Calculated properties

(010) KAuSe surface (Cmcm, #63), thickness t = 12.2 Å by hybrid DFT (HSE06) => valence band maximum below the vacuum level 4.91 eV
CsCl-type IrAl by r²SCAN+rVV10 => mean density of states in a window of roughly ±0.4 eV centred on EF 0.312 states/eV per atom
rutile MgF2, Bi_Mg defect, 1 out of 8 by mBJ => calculated largest gap near EF 3.793 eV, calculated energy separation between the highest filled and lowest empty states 3.128 eV; vs experiment: undoped MgF2 (P42/mnm): optical gap 11.8 eV (single crystal, approximate one-photon absorption edge)
Hf2PtAl2 (P4/mbm), Zn substituting for Al, 1 in 16 by r²SCAN+SOC => mean density of states in a window of roughly ±0.4 eV centred on EF 0.376 states/eV per atom
Mg2AgAlSe4 (I-42m) by hybrid DFT (HSE06) => formation energy from the elements -1.10 eV atom⁻¹
L12 Ni3Fe (Pm-3m, #221), Ti_Fe defect, dopant: Ti, 11.1% by DFT (r2SCAN) => mean density of states in a window of roughly ±0.4 eV centred on EF 0.615 states/eV per atom, spin polarization ratio near the Fermi energy -52.81 %, cell spin magnetic moment 42.04 μ_B, maximum atom-resolved spin moment 3.178 μ_B
Ba2SrCaO4 (P2/m, #10), Vac_Ca^0 defect, 32-atom host supercell by r²SCAN+D4 => cell spin magnetic moment 2 μ_B, maximum atom-resolved spin moment 0.416 μ_B
HfPtNi4 (F-43m, #216) by BEEF-vdW => mean density of states in a window of roughly ±0.4 eV centred on EF 1.222 states/eV per atom
(001) BaPdGa surface (P213, #198), thickness t = 10.2 Å by DFT (r2SCAN) => calculated VBM–CBM gap 0.00 eV
Cu2HgGeS3Se (Cm), As substituting for Se, 1 in 4 by PET-OMat-S (machine-learned potential) => substitutional energy 0.76 eV
SrMgAu2Zn2 (P-3m1, #164) by PET-OMAD-S (machine-learned potential) => volume 20.5 Å³/atom
V2Mo2Al3 (R-3m) by DFT-PBEsol (remark: without LO-TO splitting) => maximum zone-center phonon frequency (no LO-TO splitting) 370 cm⁻¹
SrCaSi (P4/nmm, #129) by r²SCAN+D3(BJ) => calculated VBM–CBM gap 0.64 eV
La2PdZnO6 (R-3, #148) by sX-LDA => calculated largest gap near EF 3.072 eV, calculated energy separation between the highest filled and lowest empty states 3.072 eV
(11-20) FeCo2 surface (P-3m1, #164), thickness t = 7.9 Å by BEEF-vdW => net spin moment 2.09 μ_B/atom
CrB-type NbB, Pd_Nb defect, 1 out of 14 by MACE-MPA-0 (machine-learned potential) => substitutional energy 2.40 eV
In4PAs2Sb (I-42m, #121) by HISS => effective mass of electrons 0.04 m₀
HfZrVS6 (R3, #146), neutral vanadium-on-Hf antisite, 36-atom host supercell by rVV10 => mean density of states in a window of roughly ±0.4 eV centred on EF 0.440 states/eV per atom, spin polarization ratio near the Fermi energy 81.03 %, cell spin magnetic moment 5.001 μ_B, maximum atom-resolved spin moment 1.317 μ_B
NaHgF3 (R3c), neutral Na vacancy, 40-atom cell, from the pure elements by DFT (LDA) (remark: doubtful: it includes the strain energy of another functional's geometry) => E_f 5.74 eV
(110) AgAl surface (P4/mmm, #123), thickness t = 10.1 Å by SOGGA (remark: doubtful) => mean density of states in a window of roughly ±0.2 eV centred on EF 0.397 states/eV per atom
(010) Ba2CaMoO6 surface (C2/m, #12), thickness t = 5.9 Å by HSE12s+SOC => valence band maximum below the vacuum level 5.87 eV
Sc5AgS8 (F-43m, #216) by DFT-PBEsol => volume 21.4 Å³/atom
Al2PAs (Pca21) by hybrid DFT (HSE06) => calculated largest gap near EF 1.348 eV, calculated energy separation between the highest filled and lowest empty states 1.348 eV
LaIrAs2, (11-20)-cut slab, ~10 Å thick, indexed on the ordered crystal's axes, outermost La replaced by Y by HISS => calculated VBM–CBM gap 0.00 eV